First-principles data

cubic perovskite ZrBaO3, N-for-O substitution (N_O), with 16.7% nitrogen; GGA-PBEsol; net spin moment of the cell: 1 μB